Computed values

* SiH2CH3* → SiHCH3* + H* step on the Si-terminated RhSi(011) slab (MnP prototype, axes b < a < c): RPBE//rev-vdW-DF2 activation energy (Ea) relative to the adsorbed reactant state 0.18 eV
* bare Ir(111) surface, C atom (bonded to 3 H and N; one of 4 alike) of intact adsorbed SiMe2(NMe2)2, surface concentration Γ = 0.98 nm⁻²: RPBE ΔSCF on r²SCAN+rVV10 geometries (remark: not checked against measurements) C 1s XPS chemical shift vs. C bonded to 3 H and N in BDMADMS vapor with the adsorbate-free surface's work function added -0.07 eV
* dissociation of adsorbed CH3CCH into adsorbed CH2CCH and H on the N/Ti-terminated TiN(100) surface: r²SCAN+rVV10//rev-vdW-DF2 (remark: the same calculation in rev-vdW-DF2 missed its lab check) activation energy (Ea) relative to the adsorbed reactant state 1.08 eV, ETS relative to the gas-phase reactant 0.31 eV
* amorphous phase of In-Ga-Zn-O with 2:2:1 cation stoichiometry, O atom (bonded to 2 Ga and 1 Zn; 2.37 Å from the defect) at interstitial H (charge +1; as a hydroxyl; nearest metals Ga at 2.5 Å, In at 2.7 Å, Ga at 2.8 Å, Zn at 2.8 Å and In at 2.9 Å): HSE06 on r²SCAN geometries (remark: such values missed their lab check; a learned potential made the glass) ¹⁷O NMR quadrupolar coupling parameter C_Q 5.15 MHz
* OSG (SiCOH) with a Si-CH2-Si to Si-O-Si ratio of 1:3 (Si32C16O48H32 cell), reaction Si-O + HBr → Si-Br + H-O of one molecule with one Si-O bond, attack at the Si of one SiO4 unit, 1.62 Å bond taken as typical, leaving O shared by 2 Si with a bridging angle of 136°: r²SCAN on r²SCAN+rVV10 geometries (remark: not checked against measurements; the glass is a bond-switching model) pre-reactive complex energy relative to the separated reactants (free molecule and empty glass) 0.65 eV
* Ti2N in P4_2/mnm, tetragonal, H at an interstitial site (H_i), at 1 bar H2, assuming no compound formation: r2SCAN meta-GGA (remark: not checked against measurements; beyond the dilute limit, so only a formal value) log10 of the equilibrium concentration of dissolved H in atoms per host atom at 100 °C 2.5, log10 of the equilibrium concentration of dissolved H in atoms per host atom at 400 °C -0.2, log10 of the equilibrium concentration of dissolved H in atoms per host atom at 800 °C -1.5
* Mo(110) with 0.9 F per nm² on its terrace, etch step *MoF3 + *F → MoF4(g) (the Mo is an adatom, and takes F from the terrace), 1.12 nm² cell: RPBE//r²SCAN+rVV10 (remark: not checked against measurements; the open-shell product is less sure; the path was followed in a higher electronic state) overall energy barrier, desorption included (largest energy rise from any state to any later state) 2.45 eV
* gas-phase ion-pair formation e⁻ + SnMe3(acac) → SnMe2(acac)⁺ + CH3⁻ + e⁻, acac: acetylacetonato: ωB97M-V//ωB97X-D3(BJ) (remark: not checked against measurements) thermochemical reaction threshold ΔE(0 K) 7.70 eV